First-principles data

Within PET-MAD (a learned potential), oxygen on a monolayer of Rh on Pt(111), after 1000 L of O2 at 250 K is found to have an incremental adsorption energy per atom for the last O atoms of -1.89 eV and an average O adsorption energy of -2.75 eV. Within HSE06 (CP2K, on relaxed structures), Li hopping along O-Si⁴⁺-O at a Si(001)/SiO2 interface, model B (around 28: Si-O-Si 153° and 134°) at -1.5% strain is found to have an E_f (relative to the atom in c-Si) of -0.814 eV and a final-state energy relative to the initial state of the hop of -0.119 eV. Within HSE, the H diffusion hop along the P_O–Si⁴⁺–(CH2)_O path in a-SiO2 (model E, around site 31, ∠Si–O–Si = 120° and 120°) is found to have an E_f (relative to the atom in c-Si) of -2.91 eV and an energy barrier for the hop of 2.80 eV. Within PET-MAD (a learned potential), O/Pt(111) (ε = +3%) is found to have an O chemisorption energy at 1/4 ML of -2.34 eV, a differential adsorption energy of oxygen on going from 1/4 to 1/2 monolayer of -1.75 eV, an energy of adsorption of additional oxygen from 1/2 up to 1 monolayer coverage of -0.788 eV and a perpendicular O vibrational frequency at 1/4 ML of 414 cm^-1. a Σ27(115) grain boundary in Rh with B at interstitial site 1 was studied in r2SCAN (our DFT code, on a learned potential's structure, coarse mesh), where its E_seg per defect equals -1.19 eV and its grain boundary energy equals 0.417 J/m^2. Within OrbMol (a learned potential, on PBE0 structures), the insertion of AlCl into the ClH2Si–Cl bond is found to have a barrier to insertion of 78.34 kJ/mol and a Δ_rE of -109.11 kJ/mol. O2 on 1/4 ML O/Ti(0001) was studied in r2SCAN (our DFT code, free layers: 2, layers: 4, vacuum ang: 20), where its activation energy for O2 dissociation equals 0.00 eV, its O2 dissociative chemisorption energy equals -11.9 eV and its work function Φ before O2 reaches the surface equals 4.27 eV. a Σ11(113) GB in Ir with interstitial H (site 2) and substitutional P (open site) was studied in PET-MAD (a learned potential), where its E_seg per defect equals -0.895 eV, its grain boundary energy equals -1.88 J/m^2 and its GB excess volume equals 1.47 Å. Within r2SCAN (VASP, relaxed), Si hopping along Si¹⁺-Si¹⁺-O at a Si(110)/SiO2 interface, model A (entry 61: Si-Si 2.31 Å, Si-O-Si 150°) at -0.1% strain is found to have an E_f (relative to the atom in c-Si) of 4.41 eV and a final-state energy relative to the initial state of the hop of -2.18 eV. a Σ19(116) grain boundary in Mo, second form, with its roomy atom taken out, in a 2-fold cell was studied in r²SCAN, where its E_seg per defect equals -0.719 eV, its grain boundary energy equals 2.82 J/m^2, its GB excess volume equals 0.314 Å and its specific grain boundary resistance equals 0.8972 fΩ m². atomic oxygen on the Pt monolayer supported on Au(111) at a strain of +2% was studied in PET-MAD (a learned potential), where its O chemisorption energy at 1/4 ML equals -2.92 eV, its differential adsorption energy of oxygen on going from 1/4 to 1/2 monolayer equals -2.04 eV, its energy of adsorption of additional oxygen from 1/2 up to 1 monolayer coverage equals -0.808 eV and its perpendicular O vibrational frequency at 1/4 ML equals 325 cm^-1. substitutional Se on Si site 3 (4 Ti and 1 Si neighbors) in the film of the amorphous Ti0.50Si0.50/Si contact (sample 10) was studied in r2SCAN (VASP, relaxed), where its ΔE_seg (bulk reference) equals -2.27 eV, its change in electron Schottky barrier height equals 0.121 eV and its excess volume introduced by the dopant equals 3.00 Å3. Within a tunnelling model on HSE06 with spin–orbit coupling, In for Si in plane 1 (site 2, with 3 Co and 4 Si as neighbours) at a contact of amorphous Co0.50Si0.50 on Si, sample 1 is found to have a base-10 logarithm of the contact resistivity in Ω·cm² of -9.02. Within BEEF-vdW (Quantum ESPRESSO), O_ads on (0001)-oriented Zn is found to have an O chemisorption energy at 1/4 ML of -2.02 eV, a differential adsorption energy of oxygen on going from 1/4 to 1/2 monolayer of -1.32 eV, an energy of adsorption of additional oxygen from 1/2 up to 1 monolayer coverage of 1.04 eV, a ΔΦ at 1/4 ML of 1.07 eV and a perpendicular O vibrational frequency at 1/4 ML of 388 cm^-1. Ga for Si in plane 3 (site 1, with 4 Si as neighbours) at a contact of amorphous Ni0.50Si0.50 on Si, sample 3 was studied in a tunnelling model on HSE06 (VASP, unrelaxed), where its base-10 logarithm of the contact resistivity in Ω·cm² equals -9.40. Within kinetic Monte Carlo on BEEF-vdW (VASP), oxygen on Mo_ML/W(110) exposed to 30 L O2 at 400 K is found to have a θ_O of 0.95 ML. Within HSE06 with spin–orbit coupling, substitutional Sn on Si site 7 (7 Ti and 1 Si neighbors) in the film of the amorphous Ti0.50Si0.50/Si contact (sample 15) is found to have a ΔE_seg (bulk reference) of -0.288 eV and a change in electron Schottky barrier height of -0.0339 eV. Within LDA (SIESTA, unrelaxed, minimal basis), a (10-11) grain boundary in Ru with C in hole 1, in a 2-fold cell is found to have a specific grain boundary resistance of 0.3663 fΩ m². Within HSE, the interfacial B diffusion step along O-Si⁴⁺-O in thick Si(001)/SiO2 (model F, site 3, θ(Si-O-Si) = 122° and 130°, strain +4.0%) (remark: the structure didn't stay intact) is found to have an E_f (relative to the atom in c-Si) of 2.00 eV and a final-state energy relative to the initial state of the hop of -0.623 eV. Within HSE06 with spin–orbit coupling, B substituting for Si in plane 3 (site 1, 4 Si neighbors) at the a-Ti0.50Si0.50/Si interface, sample 11 is found to have a ΔE_seg (bulk reference) of -0.99 eV and a change in electron Schottky barrier height of 0.359 eV. Within a tunnelling model on HSE06 with spin–orbit coupling, As substituting for Si in plane 3 (site 4, 4 Si neighbors) at the a-Ti0.50Si0.50/Si interface, sample 26 is found to have a base-10 logarithm of the contact resistivity in Ω·cm² of -9.42. O/Rh(111) (ε = +0.8%) was studied in PET-MAD (a learned potential), where its O chemisorption energy at 1/4 ML equals -3.01 eV, its differential adsorption energy of oxygen on going from 1/4 to 1/2 monolayer equals -2.47 eV, its energy of adsorption of additional oxygen from 1/2 up to 1 monolayer coverage equals -1.43 eV and its perpendicular O vibrational frequency at 1/4 ML equals 506 cm^-1. a Σ17(410) grain boundary in Cu with S in hole 1 and S in hole 3 was studied in r²SCAN, where its E_seg per defect equals -1.34 eV, its GB excess volume equals 1.57 Å and its specific grain boundary resistance equals 1.086 fΩ m². substitutional Sb on Si site 1 (3 Ti and 3 Si neighbors) in the film of the amorphous Ti0.50Si0.50/Si contact (sample 13) was studied in PET-MAD (a learned potential, unrelaxed), where its ΔE_seg (bulk reference) equals -0.47 eV. Within the mean of r2SCAN and BEEF-vdW, atomic oxygen on the Ir monolayer supported on Pd/Cu(111) at a strain of +4.2% is found to have an O chemisorption energy at 1/4 ML of -2.02 eV, a differential adsorption energy of oxygen on going from 1/4 to 1/2 monolayer of -1.30 eV, an energy of adsorption of additional oxygen from 1/2 up to 1 monolayer coverage of 0.229 eV, a ΔΦ at 1/4 ML of 0.27 eV, a perpendicular O vibrational frequency at 1/4 ML of 551 cm^-1 and a surface–subsurface layer swap energy with adsorbed O of 0.28 eV atom⁻¹. O/Tc(0001) (ε = +6%) was studied in PET-MAD (a learned potential), where its O chemisorption energy at 1/4 ML equals -4.91 eV, its differential adsorption energy of oxygen on going from 1/4 to 1/2 monolayer equals -4.54 eV, its energy of adsorption of additional oxygen from 1/2 up to 1 monolayer coverage equals -4.11 eV and its perpendicular O vibrational frequency at 1/4 ML equals 481 cm^-1. the Cu Σ5(310) grain boundary with substitutional Si at the tight site was studied in PET-MAD (a learned potential), where its E_seg per defect equals -0.253 eV, its grain boundary energy equals 0.745 J/m^2 and its GB excess volume equals 0.861 Å. atomic oxygen on the Be monolayer supported on Co(0001) at a strain of -4.9% was studied in r2SCAN (VASP), where its O chemisorption energy at 1/4 ML equals -4.22 eV, its differential adsorption energy of oxygen on going from 1/4 to 1/2 monolayer equals -4.56 eV and its energy of adsorption of additional oxygen from 1/2 up to 1 monolayer coverage equals -3.63 eV. Within PET-MAD (a learned potential), the As jump along Si¹⁺→O→Si⁴⁺ (crossing no. 35, θ(Si–O–Si) = 151°) in SiO2/Si(111) interface structure A strained by -7.0% is found to have an E_f (relative to the atom in c-Si) of 2.42 eV and an energy barrier for the hop of 2.08 eV. Within r2SCAN (VASP, relaxed), Si0.5Ge0.5 contacted by amorphous Ti0.33(Si,Ge)0.67 (sample 1) with S in place of Ge at site 3 of plane 2 (neighboring atoms: 1 Ge, 3 Si) is found to have a ΔE_seg (bulk reference) of -0.811 eV, a change in electron Schottky barrier height of -0.716 eV and an excess volume introduced by the dopant of -3.83 Å3. a (10-11) grain boundary in Ru with S in hole 2 was studied in r²SCAN, where its E_seg per defect equals -1.29 eV, its grain boundary energy equals -1.00 J/m^2, its GB excess volume equals 1.09 Å and its specific grain boundary resistance equals 0.6729 fΩ m². Within r2SCAN (our DFT code), O_ads on (111)-oriented Ni is found to have an O chemisorption energy at 1/4 ML of -2.42 eV and a differential adsorption energy of oxygen on going from 1/4 to 1/2 monolayer of -1.70 eV.